BeCd3Te4 (P-43m)
functional: DFT (LDA)
formation enthalpy: -0.34 eV per atom

LaPdZn$_2$Si (Imm2)
functional: hybrid DFT (HSE06)
remark: doubtful: it includes the strain energy of another functional's geometry
formation enthalpy: -0.69 eV per atom

AgAlTe2 (P21/c)
functional: PET-OMat-S (machine-learned potential)
formation enthalpy: -0.32 eV per atom

Zr$_2$I$_2$BrCl (P1)
functional: PET-OMat-S+D3(BJ) (machine-learned potential)
formation enthalpy: -1.46 eV per atom

In$_2$Al$_5$As$_6$Sb (R3m)
functional: DFT (r2SCAN)
formation enthalpy: -0.47 eV per atom

Mg$_2$CdSe$_3$ (Cc)
functional: DFT-PBEsol
formation enthalpy: -1.00 eV per atom

Rb$_3$NbSe$_3$Te (Cmc2$_1$)
functional: SCAN
remark: doubtful: it includes the strain energy of another functional's geometry
formation enthalpy: -1.19 eV per atom

Sr$_2$Ni$_4$MgZn$_5$ (Cmmm)
functional: r2SCAN-L
formation enthalpy: -0.21 eV per atom